optB86b-vdW on r2SCAN geometries gives a Pt interstitial defect (Pt_i) in Mo2N in I4_1/amd, No. 141 (remark: not checked against measurements; the host's order may not be its lowest; the perfect host can distort, which makes this less sure; a lower, disordered structure isn't counted) a dissolution energy of Pt, referenced to bulk Pt of 4.16 eV.
DFT (r2SCAN) predicts that an extra Sc atom in amorphous Si2N2O (charge +1, Fermi level at mid-gap, mean over cells' lowest sites) (remark: not checked against measurements; a learned potential made the glass; the guest binds to a flaw of the glass in some cells; the glass settled further in some cells) has a heat of solution relative to bulk Sc of -2.04 eV and a solution energy with a gas-phase Sc atom as reference of -6.05 eV.
r2SCAN+rVV10 on rescaled r2SCAN geometries predicts that interstitial Br in Ni3Al in Pm-3m (most stable site, Br next to 6 Ni, host Ni displaced off the lattice sites, Br taken from Br2 gas) (remark: not checked against measurements; run without spin, though r2SCAN would give the crystal moments; the small cell strains the interstitial, raising its energy) has a solution energy without ZPE correction of 5.70 eV and a ΔE_sol (with r2SCAN ZPE correction) of 5.74 eV.
RPBE on r2SCAN geometries predicts that Mo on Ta's site in Ta5N6 in P63/mcm (the lowest of the inequivalent sites) (remark: not checked against measurements) has a heat of solution of molybdenum (references: bulk Mo and bulk Ta) of 1.28 eV.
DFT (r2SCAN) gives I trapped at a vacancy of Si in Ni3Si in Pm-3m (I next to 12 Ni, including the vacancy's formation, I taken from HI with release of H2, removed Si referred to the pure element) (remark: not checked against measurements) a solution energy without ZPE correction of 4.72 eV and a ZPE-corrected solution energy of 4.74 eV.
RPBE on rescaled r2SCAN geometries predicts that Cl trapped at a vacancy in Ti in P63/mmc (Cl next to 5 Ti, including the vacancy's formation, Cl taken from HCl with release of H2) (remark: not checked against measurements) has a solution energy without ZPE correction of 1.83 eV and a ΔE_sol (with r2SCAN ZPE correction) of 1.83 eV.
DFT (r2SCAN) predicts that a vanadium interstitial defect in TiN in Fm-3m, No. 225 (remark: not checked against measurements) has a dissolution energy of V, referenced to bulk V of 8.10 eV.
PBEsol on r2SCAN geometries gives interstitial Sn in amorphous SiBCN containing 8% H (charge +4, Fermi level at mid-gap, mean over cells' lowest sites) (remark: not checked against measurements; the glass is a bond-switching model; the guest binds to a flaw of the glass in some cells; the glass settled further in some cells) a heat of solution relative to bulk Sn of 4.36 eV and a solution energy with a gas-phase Sn atom as reference of 0.79 eV.
DFT (r2SCAN) predicts that a substitutional Ca atom (Ca_Nb) in Nb in Im-3m, No. 229 (remark: not checked against measurements) has a dissolution energy of Ca, referenced to bulk Ca of 2.67 eV.
HSE06 on r2SCAN geometries predicts that interstitial Ge in amorphous La2O3 (charge +3, Fermi level at mid-gap, mean over cells' lowest sites) (remark: not checked against measurements; a learned potential made the glass; an electronic state is unsure; the glass settled further in some cells; this method may prefer other sites) has a solution energy with a gas-phase Ge atom as reference of -3.74 eV.
optB86b-vdW on r2SCAN geometries predicts that a Ta dopant on a Si site (Ta_Si) in ZrSi2 in Cmcm, No. 63 (the lowest of the inequivalent sites, rich limits set by the pure elements or spontaneous vacancies, ignoring other compounds) (remark: not checked against measurements) has a dissolution energy of Ta from bulk Ta (Zr-rich) of 0.71 eV and a dissolution energy of Ta from bulk Ta (Si-rich) of 1.71 eV.
DFT (r2SCAN) predicts that a Rh dopant on an Ir site (Rh_Ir) in IrSi in Pnma, No. 62 (rich limits set by the pure elements or spontaneous vacancies, ignoring other compounds) (remark: not checked against measurements) has a dissolution energy of Rh from bulk Rh (Ir-rich) of -0.29 eV and a dissolution energy of Rh from bulk Rh (Si-rich) of -1.75 eV.
optB86b-vdW on r2SCAN geometries predicts that Co on Al's site in Mo3Al in Pm-3n (remark: not checked against measurements) has a heat of solution of cobalt (references: bulk Co and bulk Al) of 1.43 eV.
DFT (r2SCAN) predicts that interstitial Ni in amorphous Zn2SiO4 (charge 0, mean over cells' lowest sites) (remark: not checked against measurements; a learned potential made the glass; charge or spin leaves the guest in some cells) has a heat of solution relative to bulk Ni of 1.46 eV and a solution energy with a gas-phase Ni atom as reference of -3.13 eV.
RPBE on rescaled r2SCAN geometries predicts that Cl bound to the V vacancy in V2AlC in P6_3/mmc, No. 194 (Cl next to 3 V, one Al atom moved from its own site to a site of V, including the vacancy's formation, Cl taken from HCl with release of H2, removed V referred to the pure element) (remark: not checked against measurements) has a solution energy without ZPE correction of 4.40 eV and a ΔE_sol (with r2SCAN ZPE correction) of 4.40 eV.
DFT (r2SCAN) gives a Zr dopant on an Al site (Zr_Al) in AuAl2 in Fm-3m, No. 225 (rich limits set by the pure elements or spontaneous vacancies, ignoring other compounds) (remark: not checked against measurements) a dissolution energy of Zr from bulk Zr (Au-rich) of -0.11 eV and a dissolution energy of Zr from bulk Zr (Al-rich) of 0.61 eV.